Simulation summary

Q: What does r²SCAN give for MgSbF5 [P2_1/c, monoclinic]?
A: The rms displacement at 298 K (F, a) is 0.130 Å, the rms displacement at 298 K (F, b) is 0.131 Å and the rms displacement at 298 K (F, c) is 0.123 Å.

Task: estimate the r²SCAN result for gamma''-NbNi3 [I4/mmm].
Answer: rms displacement at 298 K (Nb, c) 0.059 Å, rms displacement at 298 K (Nb, perpendicular to c) 0.057 Å, rms displacement at 298 K (Ni, c) 0.066 Å and rms displacement at 298 K (Ni, perpendicular to c) 0.066 Å

Task: estimate the r²SCAN result for ScIn2AlO6 [R3, rhombohedral].
Answer: rms displacement at 298 K (Sc, c) 0.064 Å, rms displacement at 298 K (Sc, perpendicular to c) 0.062 Å, rms displacement at 298 K (In, c) 0.067 Å, rms displacement at 298 K (In, perpendicular to c) 0.060 Å, rms displacement at 298 K (Al, c) 0.065 Å and rms displacement at 298 K (Al, perpendicular to c) 0.061 Å

Task: estimate the r²SCAN+rVV10 result for EuAl2Se4 [Cccm, orthorhombic].
Answer: rms displacement at 298 K (Se, a) 0.095 Å, rms displacement at 298 K (Se, b) 0.107 Å and rms displacement at 298 K (Se, c) 0.105 Å

Task: estimate the r²SCAN+U result for Cs2UCl6 [P-3m1, trigonal].
Answer: rms displacement at 298 K (Cs, c) 0.197 Å, rms displacement at 298 K (Cs, perpendicular to c) 0.184 Å, rms displacement at 298 K (U, c) 0.156 Å, rms displacement at 298 K (U, perpendicular to c) 0.131 Å, rms displacement at 298 K (Cl, c) 0.197 Å and rms displacement at 298 K (Cl, perpendicular to c) 0.190 Å

Q: What does r²SCAN give for Sr3Ta2O8 [C2/c, monoclinic]?
A: The rms displacement at 298 K (O, a) is 0.088 Å, the rms displacement at 298 K (O, b) is 0.090 Å and the rms displacement at 298 K (O, c) is 0.082 Å.

Q: What does r²SCAN+U give for HfVO4 [C2/m, monoclinic]?
A: The rms displacement at 298 K (O, a) is 0.084 Å, the rms displacement at 298 K (O, b) is 0.098 Å and the rms displacement at 298 K (O, c) is 0.082 Å.

Q: What does r²SCAN+rVV10 give for Rb2CoSe2 [Ibam, orthorhombic]?
A: The rms displacement at 298 K (Se, a) is 0.148 Å, the rms displacement at 298 K (Se, b) is 0.145 Å and the rms displacement at 298 K (Se, c) is 0.127 Å.

Q: What does r²SCAN+U give for MgCoGe2O6 [P-1, triclinic]?
A: The rms displacement at 298 K (Ge, a) is 0.062 Å, the rms displacement at 298 K (Ge, b) is 0.063 Å, the rms displacement at 298 K (Ge, c) is 0.063 Å, the rms displacement at 298 K (O, a) is 0.075 Å, the rms displacement at 298 K (O, b) is 0.079 Å and the rms displacement at 298 K (O, c) is 0.079 Å.

Task: estimate the r²SCAN result for orthorhombic Ti3Sn.
Answer: rms displacement at 298 K (Ti, a) 0.088 Å, rms displacement at 298 K (Ti, b) 0.081 Å, rms displacement at 298 K (Ti, c) 0.076 Å, rms displacement at 298 K (Sn, a) 0.074 Å, rms displacement at 298 K (Sn, b) 0.073 Å and rms displacement at 298 K (Sn, c) 0.072 Å

Task: estimate the r²SCAN+U result for Mg2NiNb2O8 [C2/c, monoclinic].
Answer: rms displacement at 298 K (Mg, a) 0.085 Å, rms displacement at 298 K (Mg, b) 0.071 Å, rms displacement at 298 K (Mg, c) 0.069 Å, rms displacement at 298 K (Ni, a) 0.072 Å, rms displacement at 298 K (Ni, b) 0.071 Å and rms displacement at 298 K (Ni, c) 0.066 Å

Q: What does r²SCAN+U give for Sr3Mn2FeO9 [P-3m1]?
A: The rms displacement at 298 K (Sr, c) is 0.076 Å, the rms displacement at 298 K (Sr, perpendicular to c) is 0.076 Å, the rms displacement at 298 K (Mn, c) is 0.051 Å, the rms displacement at 298 K (Mn, perpendicular to c) is 0.052 Å, the rms displacement at 298 K (Fe, c) is 0.058 Å and the rms displacement at 298 K (Fe, perpendicular to c) is 0.058 Å.